crystal & space group & system & functional & formation enthalpy [eV] \\
\hline
Zr3AgN & No. 221 & neutral vacancy on the nitrogen sublattice, μ_N at the N-rich limit & DFT-r2SCAN & 4.99 \\
Ca2Co3O8 & No. 12 & neutral vacancy on the oxygen sublattice, μ_O at the O-rich limit & DFT-r2SCAN & 2.17 \\
Ba2GeTe2Se2 & No. 11 & neutral vacancy on the selenium sublattice, μ_Se at the Se-rich limit & DFT-r2SCAN & 1.81 \\
LaPd2In2 & No. 11 & neutral vacancy on the indium sublattice, μ_In at the In-rich limit & DFT-r2SCAN & 1.70 \\
Sc4AuS2 & No. 63 & neutral vacancy on the sulfur sublattice, μ_S at the S-rich limit & DFT-r2SCAN & 4.68 \\
Zr2CoNi6 & No. 12 & neutral vacancy on the nickel sublattice, μ_Ni at the Ni-rich limit & DFT-r2SCAN & 1.65 \\
MgZn2Te3 & No. 9 & neutral vacancy on the tellurium sublattice, μ_Te at the Te-rich limit & r2SCAN+rVV10 & 3.46 \\
Ba4MnRe2O12 & No. 166 & neutral vacancy on the oxygen sublattice, μ_O at the O-rich limit & DFT-r2SCAN & 3.94 \\
wolframite-type ScNbO4 & - & neutral vacancy on the oxygen sublattice, μ_O at the O-rich limit & DFT-r2SCAN & 6.16 \\
La3Al5O12 & Ia-3d & neutral O vacancy, O-rich & DFT-HSE06 & 6.61 \\
Ni5Pt2 & No. 12 & neutral vacancy on the nickel sublattice, μ_Ni at the Ni-rich limit & DFT-r2SCAN & 1.17 \\
Li2NiW2O8 & No. 2 & neutral vacancy on the tungsten sublattice, μ_W at the W-rich limit & r2SCAN+U & 12.38 \\
V8GaC4 & No. 12 & neutral vacancy on the gallium sublattice, μ_Ga at the Ga-rich limit & DFT-r2SCAN & 3.70 \\
Cs8In2O7 & P21/c & neutral O vacancy, O-rich & DFT-r2SCAN & 3.57 \\
K2Zn3Te4 & No. 72 & neutral vacancy on the zinc sublattice, μ_Zn at the Zn-rich limit & r2SCAN+rVV10 & 1.69 \\
pyrochlore Lu2Sn2O7 & - & neutral vacancy on the lutetium sublattice, μ_Lu at the Lu-rich limit & DFT-r2SCAN & 13.69 \\
AgCuZnSiTeS3 & No. 1 & neutral vacancy on the copper sublattice, μ_Cu at the Cu-rich limit & DFT-r2SCAN & 0.54 \\
MnCoGa & I4mm & neutral Co vacancy, Co-rich & DFT-r2SCAN & 1.03 \\
BaAg3Al5 & No. 63 & neutral vacancy on the aluminum sublattice, μ_Al at the Al-rich limit & DFT-r2SCAN & 0.78 \\
ordered CuGa0.5Al0.5Se2 & No. 17 & neutral vacancy on the selenium sublattice, μ_Se at the Se-rich limit & DFT-r2SCAN & 2.86 \\